Simulation summary

## Co2Pd in P-3m1, +1.5% biaxial strain in the (0001) plane, other dimensions held
PBE results
density of states within about 0.2 eV of the Fermi energy: 0.821 states/eV per atom
Fermi velocity averaged over the Fermi surface: 3.917 10⁵ m/s
spin polarisation near the Fermi level: -61.29 %
largest on-site spin moment: 1.786 μ_B

## CdMgS2 in P3m1
PBEsol results
computed band-gap energy: 1.90 eV